First-principles data

MGGAC run on AsPd5V in #123, Sb_As, 1-in-4 replacement finished: density of states within about 0.4 eV of the Fermi level = 0.430 states/eV per atom, spin polarisation near the Fermi level = 48.91 %, net spin moment of the cell = 8.666 μB, largest spin moment on one atom = 2.059 μB
TM run on As2C2HfTa3 in #156, Pb_As (next to 3 Hf and 3 Ta), 1-in-8 replacement finished: density of states within about 0.4 eV of the Fermi level = 0.272 states/eV per atom